Compound & Case & Functional & Remark & Result \\
\hline
β-Si3N4(0001) with 6.0 NH2 and 6.0 NH per nm² & reaction N-H* + Hf(NEtMe)4 → N-Hf(NEtMe)3* + HNEtMe (first ligand exchange), 1.50 nm² cell & RPBE//r²SCAN+rVV10 & not checked against measurements; includes a rearrangement after desorption & ΔE$_{des}$ of the gaseous product -1.57 eV \\
Si(001)-(2×1):Cl & reaction Si2H6(g) + Cl* → SiH3* + SiH3Cl(g) (exchange with a surface group; the two bonds swap partners) at a surface Ge atom next to Ge, 2.36 nm² surface cell & HSE06-D3(BJ)//r²SCAN+rVV10 & not checked against measurements; includes a rearrangement after desorption & ΔE$_{des}$ of the gaseous product -0.07 eV \\
hydroxylated (101) face of α-cristobalite (SiO$_2$) bearing 4.9 Q³ silanols per nm² & etch step (*O)3ZrF + HF(g) + H2O(g) → (*O)2ZrF2···*OH + H2O(g) (HF adding across the Zr-O back bond, with H2O as the proton's relay; Zr in place of the reacting Si atom), 1.63 nm² surface cell & RPBE//r²SCAN+rVV10 & not checked against measurements; a better way to the gas may need less & E$_{des}$ of the gaseous product 0.48 eV \\
clean Si(001)-(2×1) apart from the reaction site & reaction Ga(C2H5)2* → GaC2H5* + H* + C2H4(g) (β-hydride elimination; the group's β H atom goes to a surface Si atom that is three or more bonds from its site) at the two atoms of one dimer (Si-Ga(C2H5)2 and Si-H), 2.36 nm² surface cell & HSE06-D3(BJ)//r²SCAN+rVV10 & not checked against measurements; the surface rearranged as it relaxed & ΔE$_{des}$ of the gaseous product 0.46 eV \\
bare NiO(100) surface & etch step *Ni + *OH + HBr(g) → *Ni-Br + H2O(g) (HBr turning OH into H2O; once the site has reacted with 1 HBr), 1.38 nm² surface cell & ωB97M-V//r²SCAN+rVV10 & not checked against measurements; includes a rearrangement after desorption; no Hubbard U & energy change on desorption of the gaseous product -0.18 eV \\
hydroxylated monoclinic HfO$_2$(-111) surface with terminal and bridging OH densities of 2.3 and 2.3 nm⁻², respectively & reaction O-H* + Zr(NMe2)4 → O-Zr(NMe2)3* + HNMe2 (first ligand exchange), 1.31 nm² surface cell & rev-vdW-DF2//r²SCAN+rVV10 & not checked against measurements; includes a rearrangement after desorption & ΔE$_{des}$ of the gaseous product -0.16 eV \\
fluorinated anatase TiO$_2$(101) at 10.3 F/nm² & ligand transfer F* + SiCl2(CH3)2 → Cl* + SiFCl(CH3)2, which hands Cl to a top Ti atom (originally bonded to 4 O and 2 F), 1.16 nm² surface cell & rev-vdW-DF2//r²SCAN+rVV10 & not checked against measurements; includes a rearrangement after desorption & energy change on desorption of the gaseous product -0.52 eV \\
bare (0001) surface of α-Al$_2$O$_3$ & etch step *OH + *OH → *O + H2O(g) (H2O forming from OH and a neighbouring OH; once the site has reacted with 2 HBr), 1.37 nm² surface cell & rev-vdW-DF2//r²SCAN+rVV10 & not checked against measurements; the product is barely a minimum & E$_{des}$ of the gaseous product 1.22 eV \\
Nb(110) whose terrace holds 0.8 Cl atoms per nm² & etch step *NbCl + *Cl → NbCl2(g) (the Nb is an adatom, and takes Cl from the terrace), 1.23 nm² surface cell & rev-vdW-DF2//r²SCAN+rVV10 & not checked against measurements; the open-shell product is less sure & energy change on desorption of the gaseous product 5.42 eV \\
hydroxylated hexagonal La2O3(0001), with 10.0 OH per nm² & etch step *La + *OH + HBr(g) → *La-Br + H2O(g) (HBr turning OH into H2O), 1.20 nm² cell & r²SCAN+rVV10 & not checked against measurements; a better way to the gas may need less; the surface has many forms, and lower ones may exist; the surface is metastable, as it has a lower form & energy change on desorption of the gaseous product 0.36 eV \\
AlN(0001) with 3 NH$_2$ + 1 NH$_3$ per four top-layer Al atoms, one on each & etch step *Al + *NH2 + HF(g) → *Al-F + NH3(g) (HF turning NH2 into NH3), 1.00 nm² surface cell & HSE06-D3(BJ)//r²SCAN+rVV10 & not checked against measurements; includes a rearrangement after desorption; the polar slab has an unscreened field & E$_{des}$ of the gaseous product -1.19 eV \\
Ru(0001) whose terrace holds 1.0 Cl atoms per nm² & etch step *RuO2 + *Cl → RuO2Cl(g) (the Ru is an adatom, and takes Cl from the terrace), 1.01 nm² surface cell & rev-vdW-DF2//r²SCAN+rVV10 & not checked against measurements; a structure isn't fully relaxed; its electronic state is in doubt; the open-shell product is less sure & energy change on desorption of the gaseous product 4.22 eV \\
hydroxylated β-Ga$_2$O$_3$(010) with a terminal-OH coverage of 5.8 per nm² and a bridging-OH coverage of 5.8 per nm² & reaction O-H* + Sn(tBu)(NMe2)3 → O-Sn(tBu)(NMe2)2* + HNMe2 (first ligand exchange), 1.37 nm² surface cell & r²SCAN+rVV10 & not checked against measurements; includes a rearrangement after desorption; other bonds change too & ΔE$_{des}$ of the gaseous product 0.10 eV \\
Pt(111) whose terrace holds 8.4 F atoms per nm² & etch step *PtF3 + *F → PtF4(g) (the Pt is an adatom, and takes F from the terrace), 1.07 nm² surface cell & RPBE//r²SCAN+rVV10 & not checked against measurements; the open-shell product is less sure & energy change on desorption of the gaseous product 0.36 eV; desorption energy of the gaseous product from its lowest adsorbed form found 0.53 eV \\
otherwise H-covered Ge(001)-2×1 & reaction GeH3* + H* → GeH2* + H2(g) (elimination from an adsorbed fragment; the group's H leaves with the other site's H) at neighbouring atoms of two dimers in one row (Ge-GeH3 and Ge-H), 2.56 nm² cell & HSE06-D3(BJ)//r²SCAN+rVV10 with a ωB97M-V cluster correction & not checked against measurements; includes a rearrangement after desorption & ΔE$_{des}$ of the gaseous product -1.23 eV \\
LaF3(0001) & ligand transfer F* + Si(CH3)4 → CH3* + SiF(CH3)3, which hands CH3 to a top La atom (originally bonded to 9 F), 1.33 nm² cell & RPBE//r²SCAN+rVV10 & not checked against measurements; includes a rearrangement after desorption; other bonds change too & energy change on desorption of the gaseous product -0.83 eV \\